Computed values

- SiH<sub>3</sub>SiHSiH<sub>3</sub>* on Ni/Si-terminated NiSi(111) precovered with 1.7 CH<sub>2</sub>CHCH<sub>2</sub>/nm², in-plane cell area 1.16 nm²: rev-vdW-DF2 shortest Si-Si bond length at the adsorbate/surface interface 2.37 Å, longest Si–H bond in the adsorbed species 1.51 Å, largest Si-Si bond length inside the adsorbate 2.36 Å
- SiH3 adsorbed on Si-terminated tetragonal MoSi2(112) precovered with 1.8 C6H6 per nm², 1.65 nm² cell: rev-vdW-DF2 (remark: an adsorbed state may be short-lived) shortest Si-Si bond length at the adsorbate/surface interface 2.36 Å, d_Si–H of the adsorbed species 1.50 Å